Calculated properties

tetragonal Pd4S (P-42_1c) was studied in rev-vdW-DF2, where its volume equals 14.9 Å³/atom.

V2Cr3MoMn6 (I4mm) was studied in SevenNet-l3i5 (machine-learned potential), where its volume equals 11.9 Å³/atom.

CuAl2AsSe2 (F222) was studied in r²SCAN, where its volume equals 22.0 Å³/atom.

orthorhombic ScGe2 (Cmcm) was studied in r²SCAN, where its volume equals 18.4 Å³/atom.

rhombohedral Ta3Ru4Al (R-3m) was studied in r²SCAN, where its volume equals 15.1 Å³/atom.

rhombohedral Ta2NbAg6 (R-3m) was studied in r2SCAN+D3(BJ)+SOC, where its volume equals 16.7 Å³/atom.

Within HISS, hexagonal RuSnPb7 (P-6) is found to have a volume of 27.5 Å³/atom.

Within GGA-PBEsol, orthorhombic RbKAu2 (Amm2) is found to have a volume of 33.2 Å³/atom.

Within EAM (force field), hexagonal Co3Cu (P-6m2) is found to have a volume of 11.3 Å³/atom.

Within BLYP, monoclinic BaCdCu4O6 (C2/m) is found to have a volume of 14.7 Å³/atom.

trigonal Ba6Mg6AsP5H6 (P31m) was studied in HSE, where its volume equals 21.3 Å³/atom.

tetragonal Cs5AuBr4 (I4/mmm) was studied in MACE-MPA-0 (machine-learned potential), where its volume equals 49.2 Å³/atom.